DFT results

| compound | symmetry | theory | result |
|---|---|---|---|
| Li2IrN | P-3m1 | r²SCAN | density 7.02 g/cm^3; E_compound − E_competing phases 2 meV per atom; atomization energy per atom 4.11 eV per atom; DOS at the Fermi level 0.18 per eV per atom |
| LiTe2Cl3 | C2/m | r2SCAN, of the electrons alone | birefringence 0.853; refractive index (RI) 2.430 |